Computed values

bcc Mo | LDA | electronic DOS in a window of about ±0.2 eV centered on the Fermi energy 0.622 states/eV per atom | average electron speed at the Fermi level 8.169 10⁵ m/s
Te₂MoO₉ (P4/mmm) | r2SCAN | electronic DOS in a window of about ±0.4 eV centered on the Fermi energy 0.152 states/eV per atom
Pb₂ZrTiO₆ (R3m) | PBE | ΔE (vs. Pmm2 phase) 6.23 meV per atom
MoSeTe (P6̄m2), biaxially strained by -2.4% in the (0001) plane | rev-vdW-DF2 | strain energy 15.95 meV per atom | average of the two in-plane principal stresses (tension taken as positive) -4.762 GPa
In2Al4As4BiP (P3m1), at 3 GPa | LDA | electronic DOS in a window of about ±0.4 eV centered on the Fermi energy 0.149 states/eV per atom
HfWN₂ (P6̄m2), biaxially strained by +1.2% in the (0001) plane | PW91 | electronic DOS in a window of about ±0.2 eV centered on the Fermi energy 0.352 states/eV per atom | average electron speed at the Fermi level 2.729 10⁵ m/s
MgAl2ZrO6 (R32) | PBE0@PBE | computed energy gap 6.33 eV
CsCl-type RuGa | PBE | density 10.20 g/cc | average nearest-neighbor distance 2.624 Å | lattice constant a 3.030 Å | mean bond length between the Ru site and its 8 nearest neighbours 2.624 Å; vs expt.: a = 3.01 Å (CsCl type)
ZrTa2 (I4/mmm), +3% uniaxial strain along [001] | EAM (force field) | lowest ω_opt(Γ) (< 0 if imaginary) 121.5 cm^-1
BiSbTe₃, sheet, +1% equibiaxial in-plane strain | PET-MAD-S 1.6 (machine-learned potential) | strain energy 1.234 meV per atom | mean in-plane stress (σxx + σyy)/2 (negative in compression) 0.601 N/m
TaNbCN (Cm), -2.4% uniaxial strain along [010] | PBEsol | electronic DOS in a window of about ±0.4 eV centered on the Fermi energy 0.379 states/eV per atom | strain energy 9.985 meV per atom | tension-positive uniaxial stress -12.57 GPa
Cd3MnTe4 (Pmm2), +4.5% biaxial strain in the (001) plane, other dimensions held | B3LYP | total magnetic moment per atom 0.00 μB/atom